Simulation summary

amorphous In-Ga-Zn-O (In:Ga:Zn = 1:3:6), O atom (neighbours Ga at 1.85 Å (which has 3 O), Zn at 1.99 Å (4 O), In at 2.17 Å (5 O); 2.41 Å from the defect) at an O vacancy (charge 0; the missing O was bonded to 1 In, 2 Ga and 1 Zn; nearest metals Ga at 1.7 Å, Ga at 1.7 Å, Zn at 1.8 Å, In at 2.7 Å and Ga at 3.2 Å), 1 eV broadening, energy scale calibrated to ZnO's measured peak / LAK with a full core hole on r2SCAN geometries (remark: such values missed their lab check; a learned potential made the glass) / X-ray absorption onset E_onset at the O K edge (0.25 Mb criterion): 531.32 eV / center of gravity of the O K-edge absorption from 528 to 548 eV: 538.48 eV / energy position of peak 1 of 3 in the O K-edge X-ray absorption near-edge structure: 532.2 eV / position of the 2nd of 3 oxygen K-edge absorption peaks: 534.1 eV / O K-edge XANES peak position (peak 3 of 3): 541.0 eV
amorphous InGaZnO4 with a low mass density of 4.75 g cm⁻³, O atom (of a hydroxyl; neighbours In at 2.12 Å (which has 5 O), In at 2.40 Å (5 O); H at 0.979 Å; 0.98 Å from the defect) at interstitial H (charge +1; as a hydroxyl; nearest metals In at 2.6 Å, In at 2.6 Å, In at 3.0 Å, Ga at 3.0 Å and Zn at 3.3 Å), 1 eV broadening, energy scale calibrated to ZnO's measured peak / r2SCAN with a full core hole (remark: such values missed their lab check; a learned potential made the glass) / X-ray absorption onset E_onset at the O K edge (0.25 Mb criterion): 532.77 eV / center of gravity of the O K-edge absorption from 528 to 548 eV: 538.95 eV / energy position of peak 1 of 2 in the O K-edge X-ray absorption near-edge structure: 536.0 eV / position of the 2nd of 2 oxygen K-edge absorption peaks: 538.4 eV
amorphous In-Zn-O with In:Zn = 1:1, O atom (of a hydroxyl; neighbours Zn at 1.96 Å (which has 4 O), Zn at 2.03 Å (5 O), Zn at 2.07 Å (5 O); H at 1.017 Å; 1.02 Å from the defect) at interstitial H (charge +1; as a hydroxyl; nearest metals Zn at 2.2 Å, Zn at 2.4 Å, Zn at 2.5 Å, In at 2.6 Å and In at 2.7 Å), 1 eV broadening, energy scale calibrated to ZnO's measured peak / r2SCAN with half a core hole (remark: such values missed their lab check; a learned potential made the glass; includes a lasting rearrangement of the glass) / X-ray absorption onset E_onset at the O K edge (0.25 Mb criterion): 533.81 eV / center of gravity of the O K-edge absorption from 528 to 548 eV: 540.30 eV / energy position of peak 1 of 3 in the O K-edge X-ray absorption near-edge structure: 536.1 eV / position of the 2nd of 3 oxygen K-edge absorption peaks: 538.7 eV / O K-edge XANES peak position (peak 3 of 3): 541.9 eV
amorphous In-Ga-Zn-O (In:Ga:Zn = 1:1:2), O atom (neighbours Ga at 1.91 Å (which has 5 O), Zn at 1.92 Å (4 O), In at 2.09 Å (6 O), Zn at 2.43 Å (5 O)), defect-free, quenched sample 3, 1 eV broadening, energy scale calibrated to ZnO's measured peak / LAK with a full core hole on r2SCAN geometries (remark: such values missed their lab check; a learned potential made the glass) / X-ray absorption onset E_onset at the O K edge (0.25 Mb criterion): 531.99 eV / center of gravity of the O K-edge absorption from 528 to 548 eV: 538.67 eV / energy position of peak 1 of 4 in the O K-edge X-ray absorption near-edge structure: 533.6 eV / position of the 2nd of 4 oxygen K-edge absorption peaks: 535.9 eV / O K-edge XANES peak position (peak 3 of 4): 539.0 eV / O K-edge NEXAFS peak position (4th of 4): 544.8 eV
amorphous In-Ga-Zn-O (In:Ga:Zn = 1:1:4), O atom (neighbours Zn at 1.84 Å (which has 4 O), Zn at 1.97 Å (4 O), In at 2.05 Å (5 O)), defect-free, quenched sample 3, 1 eV broadening, energy scale calibrated to ZnO's measured peak / r2SCAN with a full core hole (remark: such values missed their lab check; a learned potential made the glass) / X-ray absorption onset E_onset at the O K edge (0.25 Mb criterion): 531.33 eV / center of gravity of the O K-edge absorption from 528 to 548 eV: 538.61 eV / energy position of peak 1 of 4 in the O K-edge X-ray absorption near-edge structure: 534.0 eV / position of the 2nd of 4 oxygen K-edge absorption peaks: 536.2 eV / O K-edge XANES peak position (peak 3 of 4): 538.6 eV / O K-edge NEXAFS peak position (4th of 4): 545.0 eV
amorphous In-Ga-Zn-O (In:Ga:Zn = 3:1:1), O atom (neighbours In at 2.03 Å (which has 6 O), In at 2.06 Å (6 O), In at 2.09 Å (6 O)), defect-free, quenched sample 2, 1 eV broadening, energy scale calibrated to ZnO's measured peak / r2SCAN with half a core hole (remark: such values missed their lab check; a learned potential made the glass) / X-ray absorption onset E_onset at the O K edge (0.25 Mb criterion): 531.43 eV / center of gravity of the O K-edge absorption from 528 to 548 eV: 538.62 eV / energy position of peak 1 of 2 in the O K-edge X-ray absorption near-edge structure: 533.5 eV / position of the 2nd of 2 oxygen K-edge absorption peaks: 538.2 eV
amorphous In-Zn-O with In:Zn = 1:3, O atom (neighbours Zn at 1.89 Å (which has 4 O), Zn at 1.93 Å (4 O), Zn at 1.95 Å (4 O), Zn at 1.96 Å (4 O)), defect-free, quenched sample 4, 1 eV broadening, energy scale calibrated to ZnO's measured peak / r2SCAN with half a core hole (remark: such values missed their lab check; a learned potential made the glass) / X-ray absorption onset E_onset at the O K edge (0.25 Mb criterion): 531.99 eV / center of gravity of the O K-edge absorption from 528 to 548 eV: 539.35 eV / energy position of peak 1 of 4 in the O K-edge X-ray absorption near-edge structure: 535.1 eV / position of the 2nd of 4 oxygen K-edge absorption peaks: 538.1 eV / O K-edge XANES peak position (peak 3 of 4): 543.3 eV / O K-edge NEXAFS peak position (4th of 4): 547.0 eV
amorphous In-Ga-Zn oxide (In:Ga:Zn = 2:1:1), O atom (of those within 4 Å) whose 1s level changes most at an O vacancy (charge 0) / r2SCAN with half a core hole (remark: such values missed their lab check; a learned potential made the glass; some sites may ionize in a larger cell; some sites include a lasting rearrangement of the glass) / O K-edge onset (σ = 0.25 Mb, 1 eV broadening, calibrated to expt. ZnO peak, avg. of 16 sites): 531.22 eV / lowest O K-edge XAS onset energy among 16 sites (at a cross section of 0.25 Mb, broadened by 1 eV, aligned to the experimental ZnO peak): 530.36 eV / highest site-resolved O K-edge NEXAFS onset (16 sites, threshold of 0.25 Mb, spectra broadened by 1 eV and calibrated to the experimental peak of ZnO): 531.93 eV / SD (1σ) of the O K-edge XANES onset energy over 16 sites: 0.41 eV / mean O K-edge onset energy of the 3 sites coordinated by 2 In and 1 Ga (at a cross section of 0.25 Mb, 1 eV broadening, aligned to the experimental ZnO peak): 531.41 eV / mean O K-edge onset energy of the 4 sites coordinated by 2 In and 1 Zn (at a cross section of 0.25 Mb, 1 eV broadening, aligned to the experimental ZnO peak): 530.75 eV
a-Ga2O3, O atom (neighbours Ga at 1.84 Å (which has 4 O), Ga at 1.87 Å (4 O), Ga at 2.01 Å (5 O)), defect-free, quenched sample 4, 1 eV broadening, energy scale calibrated to ZnO's measured peak / r2SCAN with half a core hole (remark: such values missed their lab check; a learned potential made the glass) / X-ray absorption onset E_onset at the O K edge (0.25 Mb criterion): 532.73 eV / center of gravity of the O K-edge absorption from 528 to 548 eV: 539.61 eV / energy position of peak 1 of 4 in the O K-edge X-ray absorption near-edge structure: 535.5 eV / position of the 2nd of 4 oxygen K-edge absorption peaks: 539.0 eV / O K-edge XANES peak position (peak 3 of 4): 541.6 eV / O K-edge NEXAFS peak position (4th of 4): 545.9 eV
amorphous In-Ga-Zn oxide (In:Ga:Zn = 1:3:2), O atom (of a hydroxyl; neighbours Zn at 2.00 Å (which has 4 O), Zn at 2.06 Å (4 O), In at 2.26 Å (5 O); H at 1.000 Å; 1.0 Å from the defect) at interstitial H (charge +1; as a hydroxyl; nearest metals Zn at 2.5 Å, In at 2.5 Å, Ga at 2.5 Å, Zn at 2.6 Å and In at 2.7 Å), 1 eV broadening, energy scale calibrated to ZnO's measured peak / LAK with a full core hole on r2SCAN geometries (remark: such values missed their lab check; a learned potential made the glass) / X-ray absorption onset E_onset at the O K edge (0.25 Mb criterion): 533.17 eV / center of gravity of the O K-edge absorption from 528 to 548 eV: 539.80 eV / energy position of peak 1 of 3 in the O K-edge X-ray absorption near-edge structure: 534.2 eV / position of the 2nd of 3 oxygen K-edge absorption peaks: 537.0 eV / O K-edge XANES peak position (peak 3 of 3): 540.5 eV
amorphous In-Ga-Zn-O (In:Ga:Zn = 2:1:2), O atom (neighbours Zn at 2.03 Å (which has 4 O), In at 2.09 Å (5 O), In at 2.12 Å (5 O), In at 2.34 Å (6 O); 2.43 Å from the defect) at an O vacancy (charge +2; the missing O was bonded to 2 In and 2 Zn; nearest metals In at 2.4 Å, Zn at 2.7 Å, In at 2.8 Å, Zn at 3.2 Å and In at 3.6 Å), 1 eV broadening, energy scale calibrated to ZnO's measured peak / r2SCAN with a full core hole (remark: such values missed their lab check; a learned potential made the glass; includes a lasting rearrangement of the glass) / X-ray absorption onset E_onset at the O K edge (0.25 Mb criterion): 531.69 eV / center of gravity of the O K-edge absorption from 528 to 548 eV: 538.34 eV / energy position of peak 1 of 2 in the O K-edge X-ray absorption near-edge structure: 534.9 eV / position of the 2nd of 2 oxygen K-edge absorption peaks: 537.3 eV
amorphous In-Ga-Zn-O (In:Ga:Zn = 10:1:1), O atom (neighbours In at 2.10 Å (which has 6 O), In at 2.19 Å (6 O), In at 2.26 Å (6 O), In at 2.37 Å (6 O)), defect-free, quenched sample 1, 1 eV broadening, energy scale calibrated to ZnO's measured peak / LAK with a full core hole on r2SCAN geometries (remark: such values missed their lab check; a learned potential made the glass) / X-ray absorption onset E_onset at the O K edge (0.25 Mb criterion): 531.46 eV / center of gravity of the O K-edge absorption from 528 to 548 eV: 537.94 eV / energy position of peak 1 of 2 in the O K-edge X-ray absorption near-edge structure: 533.4 eV / position of the 2nd of 2 oxygen K-edge absorption peaks: 538.0 eV
amorphous In-Ga-O with In:Ga = 1:1, O atom (of a hydroxyl; neighbours Ga at 1.94 Å (which has 5 O), In at 2.18 Å (6 O), In at 2.54 Å (6 O); H at 1.022 Å; 1.02 Å from the defect) at interstitial H (charge +1; as a hydroxyl; nearest metals Ga at 2.4 Å, Ga at 2.5 Å, In at 2.5 Å, In at 2.6 Å and Ga at 3.1 Å), 1 eV broadening, energy scale calibrated to ZnO's measured peak / r2SCAN with a full core hole (remark: such values missed their lab check; a learned potential made the glass) / X-ray absorption onset E_onset at the O K edge (0.25 Mb criterion): 533.49 eV / center of gravity of the O K-edge absorption from 528 to 548 eV: 539.76 eV / energy position of peak 1 of 2 in the O K-edge X-ray absorption near-edge structure: 535.4 eV / position of the 2nd of 2 oxygen K-edge absorption peaks: 540.6 eV
amorphous In-Ga-Zn-O (In:Ga:Zn = 1:2:1), O atom (neighbours Ga at 1.83 Å (which has 4 O), Zn at 1.89 Å (4 O), In at 2.05 Å (5 O)), defect-free, quenched sample 2, 1 eV broadening, energy scale calibrated to ZnO's measured peak / r2SCAN with half a core hole (remark: such values missed their lab check; a learned potential made the glass) / X-ray absorption onset E_onset at the O K edge (0.25 Mb criterion): 531.69 eV / center of gravity of the O K-edge absorption from 528 to 548 eV: 539.20 eV / energy position of peak 1 of 4 in the O K-edge X-ray absorption near-edge structure: 532.5 eV / position of the 2nd of 4 oxygen K-edge absorption peaks: 535.9 eV / O K-edge XANES peak position (peak 3 of 4): 537.5 eV / O K-edge NEXAFS peak position (4th of 4): 547.3 eV
amorphous In-Ga-Zn-O (In:Ga:Zn = 5:1:3), O atom (neighbours In at 2.13 Å (which has 6 O), In at 2.25 Å (5 O), In at 2.28 Å (6 O), In at 2.30 Å (6 O)), defect-free, quenched sample 2, 1 eV broadening, energy scale calibrated to ZnO's measured peak / r2SCAN with a full core hole (remark: such values missed their lab check; a learned potential made the glass) / X-ray absorption onset E_onset at the O K edge (0.25 Mb criterion): 531.15 eV / center of gravity of the O K-edge absorption from 528 to 548 eV: 538.36 eV / energy position of peak 1 of 4 in the O K-edge X-ray absorption near-edge structure: 532.9 eV / position of the 2nd of 4 oxygen K-edge absorption peaks: 537.1 eV / O K-edge XANES peak position (peak 3 of 4): 538.8 eV / O K-edge NEXAFS peak position (4th of 4): 545.3 eV